BrClCsCu [Cmcm]; r2SCAN+rVV10; mean Bader basin volume (Cs) 35.9 Å³; mean Bader basin volume (Cu) 15.9 Å³; mean Bader basin volume (Br) 37.7 Å³; mean Bader basin volume (Cl) 28.1 Å³